Calculated properties

formula; symmetry; system; functional; remark; result
HfLi2Ti; P4mm; -; WC; -; "density of electronic states g(E) within roughly 0.2 eV on either side of the Fermi level 0.798 states/eV per atom; average Fermi velocity 2.651 10⁵ m/s"
Cd6SSe7Zn2; P3m1; +1.5% equibiaxial strain in (0001); BEEF-vdW; -; mean atomic volume 29 Å^3/atom
Br6TiV; P-31m; -; revTPSS; doubtful: it includes the strain energy of another functional's geometry; enthalpy of formation -1.2 eV per atom
CdMg2O4Zn; P-4m2; -; PET-OMat-S+D3(BJ) (machine-learned potential); -; "isotropic shear modulus μ (Hill approximation) 35.13 GPa; VRH Young's modulus 95.77 GPa; C11 183.5 GPa; C12 61.75 GPa; C13 105.5 GPa; C33 137.8 GPa"
1T-S2Ta; -; uniaxial strain ∥ [11-20]: +3.6%; rVV10; -; wavenumber of the lowest-lying optical phonon at the Brillouin zone centre (negative if imaginary) 192.5 cm⁻¹
AgCd2InS4; I-42m; at 3 GPa; r²SCAN; -; wavenumber of the lowest-lying optical phonon at the Brillouin zone centre (negative if imaginary) 33.41 cm⁻¹
GaSi2Y2; P4/mbm; -; r²SCAN; -; "phonon-induced electrical resistivity parallel to the basal plane at 300 K 32.46 micro-ohm cm; c-axis electron-phonon resistivity at 300 K 31.24 micro-ohm cm; λep 0.412; electron mean free path at 300 K 6.636 nm"
Ag2GeSn; P4/mmm; -; PBEsol; doubtful; average Fermi velocity 9.892 10⁵ m/s
Al5As3N2; I-4m2; -; HSE06; -; theoretical energy gap 1.9 eV
AsN2SiTi4; P-6m2; -; PBEsol; -; theoretical energy gap 0.0 eV
Mg2YNbO6; R3; -; r²SCAN; -; mean atomic volume 12 Å^3/atom
RbKZnSn; P21/m; +2.4% biaxial strain in the (001) plane; MGGAC; doubtful: the k-points may have missed a band edge, or a crossing of bands; theoretical energy gap 0.7 eV
BeMnO4Zn2; I-42m; uniaxial strain ∥ [110]: -0.8%; r2SCAN+rVV10; -; theoretical energy gap 0.6 eV
GeNi4Si3Sr2; Amm2; -; HSE03; -; "density of electronic states g(E) within roughly 0.4 eV on either side of the Fermi level 0.462 states/eV per atom; excess enthalpy over a mechanical mixture of I4/mmm SrNi2Si2 and I4/mmm SrNi2Ge2 -1.459 meV per atom"
Be2LiNaSb2; P-3m1; uniaxial strain ∥ [11-20]: +2.4%; AM05; -; "E_strained − E_unstrained 3.193 meV per atom; uniaxial normal stress (compression negative) 2.248 GPa"
AlIn2Mg2Rh; C2/m; -; PBEsol; -; mean atomic volume 19 Å^3/atom